Calculated properties

Within HSE06, CsNaMnCl₆ (space group P312, No. 149) is found to have a calculated smallest direct band-gap energy Eg,dir of 2.47 eV.

Within GW (G0W0 from r2SCAN), Ba2PtHfO6 (space group Fm-3m) is found to have a calculated smallest direct band-gap energy Eg,dir of 3.74 eV, a Z factor at the valence band edge of 0.77, a quasiparticle weight at the conduction band minimum of 0.79, a calculated E_gap with SO coupling of 3.64 eV and a calculated minimum direct band gap with spin-orbit coupling of 3.66 eV.